Simulation summary

r2SCAN run on Ti3Pt (Pm-3n) finished: relative excess of the density of states just below the Fermi level over that just above = -8 %, lesser of the two DOS values on either side of the Fermi level = 0.73 per eV per atom
r2SCAN run on tetragonal Ca4MgPdSi2 (calcium magnesium palladium silicide) (No. 140) finished: relative excess of the density of states just below the Fermi level over that just above = -62 %, lesser of the two DOS values on either side of the Fermi level = 0.10 per eV per atom
r2SCAN run on tetragonal PbSc2O2 (lead scandium oxide) (No. 139) finished: relative excess of the density of states just below the Fermi level over that just above = 12 %, lesser of the two DOS values on either side of the Fermi level = 0.17 per eV per atom
r2SCAN run on W2Si (Fddd) finished: relative excess of the density of states just below the Fermi level over that just above = 1 %, lesser of the two DOS values on either side of the Fermi level = 0.43 per eV per atom
r2SCAN run on hexagonal intermetallic Pd3Tl (No. 194) finished: relative excess of the density of states just below the Fermi level over that just above = 64 %, lesser of the two DOS values on either side of the Fermi level = 0.29 per eV per atom
r2SCAN run on atokite (Pd3Sn) finished: relative excess of the density of states just below the Fermi level over that just above = 83 %, lesser of the two DOS values on either side of the Fermi level = 0.07 per eV per atom
r2SCAN run on tetragonal Ba4MgAgSi2 (barium magnesium silver silicide) (No. 140) finished: relative excess of the density of states just below the Fermi level over that just above = -31 %, lesser of the two DOS values on either side of the Fermi level = 0.39 per eV per atom
r2SCAN run on Ta3Sn (Pm-3n) finished: relative excess of the density of states just below the Fermi level over that just above = 31 %, lesser of the two DOS values on either side of the Fermi level = 0.71 per eV per atom